Calculated properties

Q: What does PBEsol (partly with r2SCAN force constants) + T-matrix and Boltzmann transport give for interstitial Au in zinc-blende GeSi (F-43m) (ordered model, charge +1, no free-carrier scattering, 1e20 defects/cm³) (remark: the same calculation in r2SCAN missed its lab check on dopants that give free carriers; the real, disordered material conducts heat much less well; rough, as an atom is too loosely held to be harmonic)?
A: The mean phonon-defect scattering rate at 0.5 THz (force-constant perturbation only) is 0.013 ns⁻¹, the mean phonon-defect scattering rate at 1 THz (force-constant perturbation only) is 0.25 ns⁻¹, the mean phonon-defect scattering rate at 1.5 THz (force-constant perturbation only) is 2.2 ns⁻¹, the mean phonon-defect scattering rate at 2 THz (force-constant perturbation only) is 74 ns⁻¹, the mean phonon-defect scattering rate at 3 THz (force-constant perturbation only) is 86 ns⁻¹ and the mean phonon-defect scattering rate at 4 THz (force-constant perturbation only) is 95 ns⁻¹.

Q: What does r2SCAN + T-matrix and Boltzmann transport give for the point defect Ru_Zn in wurtzite ZnO (charge +2, defect conc. 1E20 cm-3, w/o free-carrier scattering) (remark: this method missed its lab check on dopants that give free carriers; the defect's scattering is probably a little low; the longest shear waves are probably too slow)?
A: The mean phonon-defect scattering rate at 0.5 THz (force-constant perturbation only) is 0.13 ns⁻¹ and the mean phonon-defect scattering rate at 1 THz (force-constant perturbation only) is 3.7 ns⁻¹.